r2SCAN run on CsAuF6 (space group R-3m), (11-20) surface, 8.1 Å film finished: surface energy = 0.09 J/m2
r2SCAN run on InCu2IrSc4 (space group R-3m), (11-20)-oriented surface, 7.0 Å thin film finished: surface energy = 1.36 J/m2
r²SCAN+rVV10+SOC run on AlNbZrC (space group P-3m1), (10-10)-oriented surface, 8.3 Å thin film finished: surface energy = 2.72 J/m2
r²SCAN+D3(BJ)-ATM run on HgNaF3 (space group R3c), (11-20)-oriented surface, 8.8 Å thin film finished: surface energy = 0.43 J/m2
MS0 run on uranium oxyselenide (space group P4/nmm), (100)-oriented surface, 3.8 Å thin film (remark: doubtful: it includes the strain energy of another functional's geometry) finished: surface energy = 0.26 J/m2
r2SCAN run on CuPbF4 (space group C2/m), (010)-oriented surface, 11.5 Å thin film (remark: doubtful: it includes the strain energy of another functional's geometry) finished: surface energy = 0.36 J/m2
HSE06 run on AlCuBaSi2 (space group I-4m2), (100)-oriented surface, 6.5 Å thin film (remark: doubtful: it includes the strain energy of another functional's geometry) finished: surface energy = 0.87 J/m2
r²SCAN+SOC run on AlHg2AgS4 (space group I-42m), (100)-oriented surface, 11.5 Å thin film (remark: doubtful: it includes the strain energy of another functional's geometry) finished: surface energy = 0.38 J/m2
PBEsol run on RbMgSb (space group P4/nmm), (100) surface, 21.8 Å film finished: surface energy = 0.45 J/m2
r²SCAN+D3(BJ)-ATM run on Y5HfN6 (space group C2/m), (010) surface, 10.1 Å film finished: surface energy = 2.36 J/m2
r2SCAN run on CsSrBr3 (space group R3c), (11-20) surface, 16.7 Å film (remark: doubtful: it includes the strain energy of another functional's geometry) finished: surface energy = 0.23 J/m2
vdW-DF run on ZnScMg2 (space group P4mm), (110)-oriented surface, 4.4 Å thin film (remark: doubtful: it includes the strain energy of another functional's geometry) finished: surface energy = 0.95 J/m2
PBEsol run on CASN (space group P2_1), (100)-oriented surface, 4.9 Å thin film finished: surface energy = 1.52 J/m2
r²SCAN+SOC run on Y2SbTe (space group P4/mmm), (110)-oriented surface, 12.2 Å thin film (remark: doubtful: it includes the strain energy of another functional's geometry) finished: surface energy = 0.49 J/m2
PBEsol run on alpha-lithium oxide, (311)-oriented surface, 18.0 Å thin film finished: surface energy = 1.55 J/m2
r2SCAN run on Ga2SeTe2 (space group Cc), (010) surface, 10.5 Å film finished: surface energy = 0.49 J/m2
MACE-MPA-0 (machine-learned potential) run on Ni4HfP2 (space group P4_2/mnm), (001)-oriented surface, 8.8 Å thin film finished: surface energy = 1.97 J/m2
PBEsol run on Nb2CoAl3 (space group P63/mmc), (10-10) surface, 8.9 Å film finished: surface energy = 2.17 J/m2
GAM run on Al2Ti6O (space group P-3m1), (0001)-oriented surface, 4.6 Å thin film (remark: doubtful: it includes the strain energy of another functional's geometry) finished: surface energy = 2.72 J/m2
PBEsol run on CuNiNb6 (space group I4/mmm), (100)-oriented surface, 9.3 Å thin film finished: surface energy = 2.31 J/m2
r2SCAN run on Al2Ni2PtCo (space group P4mm), (110)-oriented surface, 8.0 Å thin film (remark: doubtful) finished: surface energy = 1.81 J/m2
PET-OMat-S (machine-learned potential) run on Sr2PdAg (space group P21/m), (010) surface, 4.6 Å film finished: surface energy = 0.53 J/m2
PBEsol+SOC run on OsPuB4 (space group Cmmm), (010)-oriented surface, 9.4 Å thin film (remark: not the ground state) finished: surface energy = 2.94 J/m2
PBEsol run on La5Se4S (space group I4/mmm), (110) surface, 6.0 Å film finished: surface energy = 0.57 J/m2
MS-B86bl run on AlAu4 (space group Cmmm), (010)-oriented surface, 9.7 Å thin film (remark: doubtful: it includes the strain energy of another functional's geometry) finished: surface energy = 0.96 J/m2
r2SCAN run on RhWV2 (space group P4/mmm), (110)-oriented surface, 6.4 Å thin film finished: surface energy = 2.78 J/m2
r2SCAN run on InNiBi (space group F-43m), (110) surface, 9.0 Å film finished: surface energy = 0.57 J/m2
r²SCAN+SOC run on Ti5Rh4Pt (space group P4/mmm), (110) surface, 8.2 Å film (remark: doubtful: it includes the strain energy of another functional's geometry) finished: surface energy = 2.06 J/m2
EAM (force field) run on CuAg8 (space group P-1), (001)-oriented surface, 6.1 Å thin film finished: surface energy = 1.06 J/m2
r2SCAN run on CoIrTi6 (space group I4/mmm), (100)-oriented surface, 10.6 Å thin film (remark: doubtful) finished: surface energy = 1.97 J/m2
PBEsol run on ThRuSi3 (space group I4mm), (100) surface, 6.3 Å film finished: surface energy = 1.66 J/m2
HISS run on Sn2BaCs2S4 (space group C2/m), (010)-oriented surface, 4.1 Å thin film (remark: doubtful: it includes the strain energy of another functional's geometry) finished: surface energy = 0.19 J/m2